Calculated properties

Q: What does r2SCAN give for the (015) Mn₄RuAl₅ surface [Pmmm]?
A: The surface energy is 1.6 J/m².

Task: estimate the r2SCAN result for the (111) Sc₄PtGa₃ surface [Pmm2].
Answer: surface energy 1.3 J/m²

Task: estimate the r2SCAN+rVV10 result for the (110) MgZn₂S₃ surface [Cmc2₁].
Answer: surface energy 0.7 J/m²

Task: estimate the r2SCAN result for the (010) TbDy₂Ru surface [Pnma].
Answer: surface energy 1.1 J/m²

Q: What does r2SCAN+rVV10 give for the (211) surface of CdIn4Sb4S [I-4]?
A: The surface energy is 0.6 J/m².

Task: estimate the r2SCAN result for the (011̄5) NaNbO₃ surface [R3̄c].
Answer: surface energy 1.0 J/m²

Task: estimate the PBEsol result for the (013) surface of Sr2Cu2In [Immm].
Answer: surface energy 0.8 J/m²

Task: estimate the r2SCAN result for the (112̄0) Zn₄SeS₃ surface [R3m].
Answer: surface energy 0.5 J/m²

Q: What does r2SCAN+rVV10 give for the (100) RbIn₂As₂ surface [C2/m]?
A: The surface energy is 0.4 J/m².

Task: estimate the r2SCAN result for the (111) Fe₂CoB₂ surface [P4/mbm].
Answer: surface energy 2.9 J/m²

Q: What does r2SCAN give for the (081) surface of Ta4NbB6 [Cmmm]?
A: The surface energy is 3.2 J/m².

Q: What does r2SCAN give for the (101̄2) ScHfN surface [P3m1]?
A: The surface energy is 1.7 J/m².

Q: What does r2SCAN give for the (112̄2) Ti₅Ga₃O surface [P6₃/mcm]?
A: The surface energy is 1.8 J/m².

Task: estimate the r2SCAN+rVV10 result for the (111) SrAu₂Sb₂ surface [P2₁/m].
Answer: surface energy 0.6 J/m²

Task: estimate the r2SCAN result for the (101) Li₂Cu₃ surface [I4/mmm].
Answer: surface energy 1.0 J/m²

Task: estimate the r2SCAN+rVV10 result for the (001) Ag₂SO₃ surface [P2₁/c].
Answer: surface energy 0.6 J/m²